Formula & System & Method & Remark & Average length of the stretching bonds [Å] \\
\hline
OH-terminated amorphous SiO$_2$ (4.1 OH nm⁻²) & band of the antisymmetric N-C stretch of CH3 bonded to N (mixed with the rock of CH3 bonded to N; one mode per cell) at the reacting site after the step O-H* + SiMe3(NMe2) → O-SiMe2(NMe2)* + CH4, slab model with a cell area of 1.5 nm² & DFT (PBEsol) & one small patch, and a learned potential made the glass; the product may have lower forms & 1.473 \\